DFT results

According to DFT-r2SCAN, Sm3GaC in Pm-3m has an absorptance averaged over the solar spectrum in the opaque limit of 51 %, a T_vis of a 10 nm film of 24 % and a mean imaginary part of the interband dielectric function from 800 to 2500 nm of 21.
According to DFT-r2SCAN, La2Pd4GeSb3 in P-4m2 has an interband ε2 at 3 eV of 10 and an interband ε2 at 5 eV of 7.1.
According to DFT-r2SCAN, ordered Cr2Sn0.5Ge0.5C in P-6m2 has an electric field gradient Vzz at C of 0.16 ×10²¹ V/m² and a ηQ(C) of 0.00.
According to DFT-r2SCAN, Y6RhP2S3 in C2/m has an absorption cross section per unit volume of a small sphere in water from 400 to 700 nm of 17 μm²/μm³ and an absorption cross section per unit volume of a small sphere in water from 700 to 1350 nm of 14 μm²/μm³.
According to DFT-r2SCAN, LiHgZn2F8 in Cmmm has a ⟨μ_spin(Hg)⟩ including induced moments of 1 Bohr magnetons.
At the DFT-r2SCAN level, Y4NiGe8 in Pmm2 shows an elastic stiffness C44 of 56.5 GPa, an elastic stiffness C55 of 63.3 GPa and an elastic stiffness C66 of 64.7 GPa.
According to DFT-r2SCAN, ordered BaMg0.5Zn1.5Sn2 in P-4m2 (remark: metallic, and in good metals electrons carry most of the heat) has a Pugh's ratio B/G of 1.58, a longitudinal speed of sound of 3.82 km s⁻¹, a shear-wave speed cs of 2.24 km s⁻¹, an average sound velocity of 2.49 km s⁻¹, a Debye temperature TD of 248 K and a lower limit of lattice thermal conductivity of 0.52 W/mK.
According to DFT-r2SCAN, Na3Cr3VSe8 in R-3m has an electron occupation of the 3d subshell per chromium atom of 4.7, an EF-referenced center of mass of the occupied Cr 3d partial DOS of -2.25 eV, an electron occupation of the 3d subshell per vanadium atom of 3.6, an EF-referenced center of mass of the occupied V 3d partial DOS of -1.97 eV, an electron occupation of the 4p subshell per selenium atom of 4.8 and an EF-referenced center of mass of the occupied Se 4p partial DOS of -2.78 eV.
According to DFT-r2SCAN, CuGa in Pnma has a ρλ along the worst axis of 16.4 ×10⁻¹⁶ Ω m².
According to DFT-r2SCAN, Sr3Ni2Ge3 in Cmcm has an average QTAIM charge of Sr of 1.31 e, an average QTAIM charge of Ni of -0.59 e and an average QTAIM charge of Ge of -0.91 e.
At the DFT-HSE06 level, SiBr3 (disilicon hexabromide) in C2/m shows a calculated Eg of 5.13 eV.
At the DFT-r2SCAN level, LaIr2B2 in Fddd shows a D(EF) of 0.41 per eV per atom.